Simulation summary

Sc-Pt compound Sc3Pt2, (10-10)-oriented film, ~12 Å thick, outermost Pt replaced by Ni; GGA-PBEsol; vacuum work function: 3.6 eV